Calculated properties

| Compound | Space group | Theory | ΔHf [eV per atom] |
|---|---|---|---|
| Ge3Se2Br2 | Cm | r²SCAN+rVV10 | -0.33 |
| Ca2MgCd | Fm-3m | PBE | -0.22 |
| Li2AlSi2 | I41/amd | r²SCAN | 0.01 |
| NaLiZnSe2 | Amm2 | r²SCAN | -1.15 |